Computed values

With PBEsol, we obtain for Pb2SSe [R-3m, No. 166] a transverse speed of sound in a polycrystal of 1.975 km/s and an elastic Debye temperature of 217.9 K.

With PBEsol, we obtain for Zn2SeTe [Pmn21, No. 31] a transverse speed of sound in a polycrystal of 2.134 km/s and an elastic Debye temperature of 242.5 K.

Calculations on SiGe [Pmma, No. 51] with PBE yield a transverse speed of sound in a polycrystal of 3.813 km/s and an elastic Debye temperature of 447.8 K.

Measurements on Cu (Fm-3m) find a transverse speed of sound of 2.26 km/s (293 K, isotropic solid) and a Debye temperature of 343 K (low-temperature value). Calculations on Cu with PBE yield a transverse speed of sound in a polycrystal of 2.427 km/s and an elastic Debye temperature of 353.7 K.

When unstrained InN (P63mc) is measured, the Debye temperature is 660 K (calorimetric, fit over narrow temperature range, heat capacity Debye fit). Calculations on B1 InN (in the HfN lattice) with PBEsol yield a transverse speed of sound in a polycrystal of 3.822 km/s and an elastic Debye temperature of 562.9 K.

Calculations on Ga2AlPAs2 [I-4m2, No. 119] with PBE yield a transverse speed of sound in a polycrystal of 3.201 km/s and an elastic Debye temperature of 373.1 K.

With r²SCAN+rVV10, we obtain for SnS2 [I-42d] a transverse speed of sound in a polycrystal of 1.733 km/s and an elastic Debye temperature of 191.2 K.

Calculations on ZrGeSi2O8 [C2/m, No. 12] with PBEsol yield a transverse speed of sound in a polycrystal of 5.180 km/s and an elastic Debye temperature of 812.5 K.

Experiment gives Al (Fm-3m) a transverse speed of sound of 3.13 km/s (at 5 MHz) and a Debye temperature of 420 K (approximate value). Calculations on Al [Fm-3m] with PBEsol yield a transverse speed of sound in a polycrystal of 3.355 km/s and an elastic Debye temperature of 443.1 K.

Calculations on Ga4SeS3 [Pm, No. 6] with PBEsol yield a transverse speed of sound in a polycrystal of 1.845 km/s and an elastic Debye temperature of 215.1 K.

When WO3 (phase not stated) is measured, the Debye temperature is 380 K (1 to 55 K, calorimetric, heat capacity). Calculations on hexagonal WO3 [P6/mmm] with PBEsol yield a transverse speed of sound in a polycrystal of 4.269 km/s and an elastic Debye temperature of 570.5 K.

Calculations on Al2PAs [P3m1, No. 156] with LDA yield a transverse speed of sound in a polycrystal of 3.752 km/s and an elastic Debye temperature of 449.8 K.